DFT results

## La5PdAu2 [Pbam]
r2SCAN results
V/N: 30.3 Å³ per atom

## K2Cu3InF12 [C2/m]
r2SCAN results
V/N: 14.9 Å³ per atom